With DFT (PBEsol), we obtain for SrW2O6 (No. 12) (-1.5% biaxial strain in the (001) plane) a calculated smallest valence-to-conduction band gap at the same k-point of 1.304 eV.